Calculated properties

crystal	case	theory	remark	result
Si3N4 on the polar faces of Al0.25Ga0.75N	N vacancy (charge -1; 4.0 Å into the amorphous Si3N4 from the interface at the N face (000-1) of Al0.25Ga0.75N; nearest its centre are Si at 1.3 Å, Si at 2.1 Å and N at 2.3 Å) in a stack	PBEsol on HSE06 geometries	atoms' shifts narrowly missed their lab check; one small model of the interface; a bond of the stack has broken	initial-state N 1s XPS shift produced by the defect at a single atomic site 3.1 Å from its center -0.50 eV; initial-state Si 2p XPS shift produced by the defect at a single atomic site 3.2 Å from its center -0.47 eV; initial-state Si 2p XPS shift produced by the defect at a single atomic site 3.3 Å from its center -0.49 eV; initial-state Si 2p XPS shift produced by the defect at a single atomic site 3.4 Å from its center -0.28 eV
Si3N4 with an overlayer of SiO2	N dangling bond (backed by two Si) with added H (charge +1; spin moment 1 μB; 6.4 Å into the amorphous Si3N4 from the interface; nearest its centre are H at 0.5 Å, N at 0.5 Å and Si at 2.0 Å) in a stack	PBEsol on HSE06 geometries	atoms' shifts narrowly missed their lab check; one small model of the interface	initial-state N 1s XPS shift produced by the defect at a single atomic site 0.5 Å from its center 1.47 eV; defect-induced chemical shift of the silicon 2p binding energy (initial state, one atom, lower-valued of 2 environments at 2.0 Å from the defect centre) 0.73 eV; change in Si 2p binding energy on introducing the defect (initial-state model, single atom, higher in value of 2 kinds of site 2.0 Å from the defect centre) 0.85 eV; defect-induced chemical shift of the nitrogen 1s binding energy (initial state, one atom, lower-valued of 2 environments at 2.4 Å from the defect centre) 0.48 eV; change in N 1s binding energy on introducing the defect (initial-state model, single atom, higher in value of 2 kinds of site 2.4 Å from the defect centre) 1.49 eV; initial-state N 1s XPS shift produced by the defect at a single atomic site 2.6 Å from its center 0.84 eV